1. the gas-phase reaction Sn(OMe)2 → Sn(OMe) + OMe: a collision-limit estimate on ωB97M-V//PBE0-D3(BJ) (remark: not checked against measurements) log10 of an upper bound on the high-pressure rate constant in s⁻¹ (200 °C) -18.7, log10 of an upper bound on the high-pressure rate constant in s⁻¹ (300 °C) -12.2, log10 of an upper bound on the high-pressure rate constant in s⁻¹ (400 °C) -7.7
2. gas-phase reaction HfF3Cl → HfF3 + Cl: a collision-limit estimate on ωB97M-V//PBE0-D3(BJ) (remark: not checked against measurements) log10 of an upper bound on the high-pressure rate constant in s⁻¹ (200 °C) -39.9, log10 of an upper bound on the high-pressure rate constant in s⁻¹ (300 °C) -30.0, log10 of an upper bound on the high-pressure rate constant in s⁻¹ (400 °C) -23.1
3. gas-phase reaction GaMe3(OH2) → GaMe3 + H2O: a collision-limit estimate on PBE0-D3(BJ) (remark: not checked against measurements; at the collision or kT/h limit) log10 of an upper bound on the high-pressure rate constant in s⁻¹ (300 °C) 13.1, log10 of an upper bound on the high-pressure rate constant in s⁻¹ (400 °C) 13.1
4. gas-phase reaction HfEt3 → HfEt2 + Et: a collision-limit estimate on r2SCAN-D4//PBE0-D3(BJ) (remark: not checked against measurements) log10 of an upper bound on the high-pressure rate constant in s⁻¹ (200 °C) -11.1, log10 of an upper bound on the high-pressure rate constant in s⁻¹ (300 °C) -5.8, log10 of an upper bound on the high-pressure rate constant in s⁻¹ (400 °C) -2.1
5. gas-phase reaction LaCp3(NCMe) → LaCp3 + MeCN, NCMe: acetonitrile: a collision-limit estimate on CCSD(T)//PBE0-D3(BJ) (remark: not checked against measurements) log10 of an upper bound on the high-pressure rate constant in s⁻¹ (200 °C) 9.4, log10 of an upper bound on the high-pressure rate constant in s⁻¹ (300 °C) 10.8, log10 of an upper bound on the high-pressure rate constant in s⁻¹ (400 °C) 11.7
6. gas-phase reaction CoCl2(tmeda) → CoCl(tmeda) + Cl, tmeda: tetramethylethylenediamine: a collision-limit estimate on ωB97M-V//PBE0-D3(BJ) (remark: not checked against measurements) log10 of an upper bound on the high-pressure rate constant in s⁻¹ (200 °C) -29.0, log10 of an upper bound on the high-pressure rate constant in s⁻¹ (300 °C) -20.9, log10 of an upper bound on the high-pressure rate constant in s⁻¹ (400 °C) -15.3
7. the gas-phase reaction BiMeCl2 → BiCl2 + Me: a collision-limit estimate on r2SCAN-D4//PBE0-D3(BJ) (remark: not checked against measurements) log10 of an upper bound on the high-pressure rate constant in s⁻¹ (200 °C) -3.4, log10 of an upper bound on the high-pressure rate constant in s⁻¹ (300 °C) 0.3, log10 of an upper bound on the high-pressure rate constant in s⁻¹ (400 °C) 2.9
8. gas-phase reaction [SnMe2]2 → 2 SnMe2: a collision-limit estimate on r2SCAN-D4//PBE0-D3(BJ) (remark: not checked against measurements) log10 of an upper bound on the high-pressure rate constant in s⁻¹ (200 °C) 4.1, log10 of an upper bound on the high-pressure rate constant in s⁻¹ (300 °C) 6.5, log10 of an upper bound on the high-pressure rate constant in s⁻¹ (400 °C) 8.2
9. gas-phase reaction MnCp(CO)2(thf) → MnCp(CO)2 + THF, thf: tetrahydrofuran: a collision-limit estimate on ωB97M-V//PBE0-D3(BJ) (remark: not checked against measurements; unsure, as CCSD(T) disagrees; a ground state's spin is unsure) log10 of an upper bound on the high-pressure rate constant in s⁻¹ (200 °C) 11.5, log10 of an upper bound on the high-pressure rate constant in s⁻¹ (300 °C) 13.0
10. gas-phase reaction SiMe3(NCO) → SiMe3 + NCO: a collision-limit estimate on ωB97M-V//PBE0-D3(BJ) (remark: not checked against measurements) log10 of an upper bound on the high-pressure rate constant in s⁻¹ (200 °C) -39.7, log10 of an upper bound on the high-pressure rate constant in s⁻¹ (300 °C) -29.5, log10 of an upper bound on the high-pressure rate constant in s⁻¹ (400 °C) -22.4
11. gas-phase reaction Al(NMe2)2(OH) → Al(NMe2)(OH) + NMe2: a collision-limit estimate on CCSD(T)//PBE0-D3(BJ) (remark: not checked against measurements) log10 of an upper bound on the high-pressure rate constant in s⁻¹ (200 °C) -22.5, log10 of an upper bound on the high-pressure rate constant in s⁻¹ (300 °C) -15.1, log10 of an upper bound on the high-pressure rate constant in s⁻¹ (400 °C) -10.0
12. gas-phase reaction FeCpI(CO)2 → FeCpI(CO) + CO: a collision-limit estimate on r2SCAN-D4//PBE0-D3(BJ) (remark: not checked against measurements; a ground state's spin is unsure) log10 of an upper bound on the high-pressure rate constant in s⁻¹ (200 °C) 1.4, log10 of an upper bound on the high-pressure rate constant in s⁻¹ (300 °C) 4.5, log10 of an upper bound on the high-pressure rate constant in s⁻¹ (400 °C) 6.6
13. gas-phase reaction AlMe2(NEt2) → AlMe(NEt2) + Me: a collision-limit estimate on ωB97M-V//PBE0-D3(BJ) (remark: not checked against measurements) log10 of an upper bound on the high-pressure rate constant in s⁻¹ (200 °C) -21.6, log10 of an upper bound on the high-pressure rate constant in s⁻¹ (300 °C) -14.6, log10 of an upper bound on the high-pressure rate constant in s⁻¹ (400 °C) -9.7
14. gas-phase reaction IrCp(CO)(NCMe) → IrCp(CO) + MeCN, NCMe: acetonitrile: a collision-limit estimate on ωB97M-V//PBE0-D3(BJ) (remark: not checked against measurements; a ground state's spin is unsure) log10 of an upper bound on the high-pressure rate constant in s⁻¹ (200 °C) 1.9, log10 of an upper bound on the high-pressure rate constant in s⁻¹ (300 °C) 4.7, log10 of an upper bound on the high-pressure rate constant in s⁻¹ (400 °C) 6.7
15. gas-phase reaction Hf(NCO)4 → Hf(NCO)3 + NCO: a collision-limit estimate on PBE0-D3(BJ) (remark: not checked against measurements) log10 of an upper bound on the high-pressure rate constant in s⁻¹ (200 °C) -38.2, log10 of an upper bound on the high-pressure rate constant in s⁻¹ (300 °C) -28.1, log10 of an upper bound on the high-pressure rate constant in s⁻¹ (400 °C) -21.0
16. gas-phase reaction Cu(hfac)2(OH2) → Cu(hfac)2 + H2O, hfac: hexafluoroacetylacetonato: a collision-limit estimate on PBE0-D3(BJ) (remark: not checked against measurements) log10 of an upper bound on the high-pressure rate constant in s⁻¹ (200 °C) 12.3, log10 of an upper bound on the high-pressure rate constant in s⁻¹ (300 °C) 12.9